Calculated properties

compound & case & functional & remark & ΔE$_{B}$(O 1s, initial state) with respect to the pristine-film O average [eV] & O 1s binding energy shift without final-state effects, relative to the same atom in the absence of the defect [eV] \\
\hline
amorphous In-Ga-Zn oxide (In:Ga:Zn = 5:1:3) & O atom (bonded to 4 In; 2.47 Å from the defect) at interstitial H (charge -1; as H on metal; nearest metals In at 1.8 Å, In at 2.1 Å, Zn at 2.3 Å, In at 3.2 Å and In at 3.3 Å) & DFT-r2SCAN & not checked against measurements; a learned potential made the glass; usually not the lowest form at this charge; includes a lasting rearrangement of the glass; without the cell's charged background, about 0.2 eV higher per unit of positive charge; with the core hole its sign may differ & -0.22 & -0.29 \\
amorphous Ga-Zn oxide (Ga:Zn = 1:2) & O atom (bonded to 2 Ga and 1 Zn; 3.32 Å from the defect) at an O vacancy (charge +2; the missing O was bonded to 2 Ga and 2 Zn; nearest metals Zn at 1.6 Å, Zn at 2.1 Å, Ga at 2.4 Å, Ga at 2.9 Å and Zn at 3.1 Å) & DFT-r2SCAN & not checked against measurements; a learned potential made the glass; includes a lasting rearrangement of the glass; without the cell's charged background, about 0.2 eV higher per unit of positive charge; with the core hole its sign may differ & 0.37 & -0.01 \\
amorphous In-Ga-Zn oxide (In:Ga:Zn = 1:3:6) & O atom (bonded to 1 Ga and 2 Zn; 3.25 Å from the defect) at an O vacancy (charge 0; the missing O was bonded to 1 In and 2 Zn; nearest metals Zn at 1.6 Å, Zn at 1.7 Å, In at 1.9 Å, Zn at 3.0 Å and Zn at 3.0 Å) & DFT-r2SCAN & not checked against measurements; a learned potential made the glass; with the core hole its sign may differ & -0.17 & 0.09 \\
a-In–Ga–Zn–O with cation ratio In:Ga:Zn = 5:1:6 & O atom (bonded to 3 In and 1 Ga; 3.90 Å from the defect) at interstitial H (charge +1; as a hydroxyl; nearest metals Zn at 2.4 Å, Zn at 2.5 Å, In at 2.5 Å, Zn at 2.5 Å and Ga at 2.6 Å) & DFT-r2SCAN & not checked against measurements; a learned potential made the glass; without the cell's charged background, about 0.2 eV higher per unit of positive charge; with the core hole its sign may differ & 0.52 & 0.08 \\
a-In–Ga–Zn–O with cation ratio In:Ga:Zn = 2:1:1 & O atom (bonded to 2 In and 2 Zn; 3.64 Å from the defect) at interstitial H (charge -1; as a hydroxyl; nearest metals Zn at 2.5 Å, Ga at 2.8 Å, In at 2.8 Å, In at 3.0 Å and In at 3.0 Å) & DFT-r2SCAN & not checked against measurements; a learned potential made the glass; it may ionize in a larger cell; metals trap two of the electrons, and in HSE06 such forms are almost never as stable as charge +1; without the cell's charged background, about 0.2 eV higher per unit of positive charge; with the core hole its sign may differ & 0.09 & -0.50 \\
amorphous In-Ga oxide (In:Ga = 1:2) & O atom (bonded to 2 In and 1 Ga; 2.34 Å from the defect) at interstitial H (charge -1; as a hydroxyl; nearest metals In at 2.4 Å, In at 2.7 Å, In at 2.7 Å, In at 2.8 Å and In at 3.0 Å) & DFT-r2SCAN & not checked against measurements; a learned potential made the glass; it may ionize in a larger cell; metals trap two of the electrons, and in HSE06 such forms are almost never as stable as charge +1; includes a lasting rearrangement of the glass; without the cell's charged background, about 0.2 eV higher per unit of positive charge; with the core hole its sign may differ & 0.03 & 0.05 \\
a-In–Ga–Zn–O with cation ratio In:Ga:Zn = 3:1:1 & O atom (bonded to 3 In; 2.90 Å from the defect) at interstitial H (charge +1; as a hydroxyl; nearest metals In at 2.6 Å, In at 2.7 Å, In at 2.8 Å, Ga at 2.8 Å and In at 3.0 Å) & DFT-r2SCAN & not checked against measurements; a learned potential made the glass; without the cell's charged background, about 0.2 eV higher per unit of positive charge; with the core hole its sign may differ & -0.24 & 0.14 \\
non-crystalline InGaZnO$_{4}$ formed by cooling at 3 kelvin per picosecond & O atom (bonded to 1 In, 1 Ga and 2 Zn; 2.82 Å from the defect) at an O vacancy (charge 0; the missing O was bonded to 2 Ga and 1 Zn; nearest metals Ga at 1.4 Å, Zn at 1.4 Å, Ga at 2.1 Å, Zn at 3.5 Å and Zn at 3.6 Å) & DFT-r2SCAN & not checked against measurements; a learned potential made the glass; with the core hole its sign may differ & -0.01 & -0.42 \\